Calculated properties

With r2SCAN, we obtain for an AuCaSn(001) slab (Imm2) (terminated by Ca over 2 Au) a work function of 2.4 eV.
With r2SCAN, we obtain for an AsCu₃S₃Se(001) slab (Cm) (terminated by a half layer of SeS over 2 Cu) a work function of 5.5 eV.
With r2SCAN, we obtain for a NiPdTi₄(001) slab (P4/mmm) (terminated by a half layer of Pd over Ti) a work function of 4.2 eV.
Calculations on the (20-1) surface of BaGaN (C2/m) (ending in Ga over N) with r2SCAN yield a work function of 3.8 eV.
Calculations on an AlAuSrZn₂(001) slab (Imm2) (terminated by Sr over Au) with r2SCAN yield a work function of 2.3 eV.
Calculations on a Bi₄Ca₁₀O₃(101) slab (I4/mmm) (terminated by CaO over Ca, CaO and Ca) with r2SCAN+rVV10 yield a work function of 3.0 eV.
With r2SCAN, we obtain for an AsO₁₂Y₆(101̄1) slab (R3̄) (terminated by O over Y) a work function of 5.0 eV.
With r2SCAN, we obtain for the (100) surface of Hf3Cu4Si4 (Immm) (ending in Hf3Cu4Si4 over Hf3Cu4Si4) a work function of 4.7 eV.